DFT results

[r2SCAN meta-GGA] W [Im-3m], in shear on (110) along [1-10], other stresses relaxed: strain energy at 1.4% shear strain = 1.8 meV atom⁻¹, strain energy at 3.5% shear strain = 11.0 meV atom⁻¹, strain energy at 7% shear strain = 42.5 meV atom⁻¹, strain energy at 10.5% shear strain = 92.3 meV atom⁻¹, strain energy at 14% shear strain = 157.0 meV atom⁻¹, strain energy at 15.8% shear strain = 192.7 meV atom⁻¹
[r2SCAN meta-GGA] O2 interstitial in amorphous InGaZnO4 with a low mass density of 5.53 g cm⁻³, site beside a cavity, triplet O2 when q = 0, no metal–O bond at either end (remark: a learned potential made the glass; not checked against measurements, and a related check on crystals missed; one site in one model): (2−/0) thermodynamic transition level below the conduction band edge = -0.10 eV, (1−/0) thermodynamic transition level below the conduction band edge = 0.03 eV, (2−/1−) thermodynamic transition level below the conduction band edge = -0.22 eV
[RPBE//r²SCAN+rVV10] initially bare Si0.5Ge0.5(100), with buckled dimers (p(2×2)), after adsorbing 4.9 Br per nm², reaction HBr(g) → Br(surface) + 1/2 H2(g), surface area of 1.23 nm² per cell (remark: r2SCAN+rVV10 missed its lab check on metals; one random arrangement of the alloy): mean ΔE_rxn from zero up to this coverage = -1.21 eV
[RPBE on r²SCAN+rVV10 geometries] polar tetragonal (P4mm) PbTiO3(001) slab between the (001) faces of two short-circuited aluminum electrodes, 17 cation planes thick, ending in TiO2, fcc Al strained to fit the film, abrupt single-domain model (remark: not checked against measurements; sensitive to the k-mesh; carriers spilled into the film in r2SCAN+rVV10, so barriers and fields reflect a pinned band edge, not the interface): out-of-plane electric field in the film (negative when opposite to the polarization) = -0.5 MV/cm
[PBE0-D3(BJ)/SMD//B3LYP-D4] oxidative attack of peracetic acid on the Ge–Si bond of Ge(GeH3)2(OH)–SiH3 (a cluster mimicking SiGe) in aqueous medium, multistep oxidation in 1 M etchant with 3 extra explicit solvent waters (remark: this method missed its lab check): reactant-complex free energy at 25 °C, referenced to the free reactants = 12.8 kJ mol⁻¹, ΔG(INT) vs. separated reactants (bond intact, 25 °C) = 51.7 kJ mol⁻¹, Gibbs energy of the second transition state relative to the separated reactants (Ge-O forms, Ge-Si breaks and O-O breaks, 25 °C) = 59.0 kJ/mol, relative free energy of the product complex (PC) at 25 °C, with the sum of the isolated reactants set to zero = -413.2 kJ mol⁻¹
[r2SCAN meta-GGA] bixbyite In2O3 [Ia-3], W on In's site, charge +3, on the In site with 6 O at 2.13 to 2.23 Å: mean QTAIM charge q(O) of 4 atoms 1.9 Å from the centre of the defect = -1.18 e, mean QTAIM charge q(O) of 2 atoms 2.1 Å from the centre of the defect = -1.27 e, mean QTAIM charge q(In) of 6 atoms 3.4 Å from the centre of the defect = 1.93 e, mean QTAIM charge q(O) of 2 atoms 3.8 Å from the centre of the defect = -1.27 e, Bader charge on a single In atom at 3.9 Å from the defect centre = 1.94 e
[GGA-PBEsol] lutetium-doped wurtzite Al0.83Sc0.17N (16.7% of cation sites), zero pressure, single Al32Sc8Lu8N48 SQS realization, uniform (no nucleation or domain walls) switching through the layered hexagonal structure (remark: not checked against measurements): switching barrier Eb = 90.1 meV per formula unit, energy of the switched state relative to the initial state, with the dopant sites unchanged = -6.3 meV per formula unit, Psp (half the switching charge along c) = 108.2 μC/cm2
[CCSD(T)//PBE0-D3(BJ)] gas-phase reaction SnMe3(NiPr2) → SnHMe3 + iPrN=CMe2 (remark: not checked against measurements): molar enthalpy of reaction, Δ_rH_m, at 298 K = 66.8 kJ mol⁻¹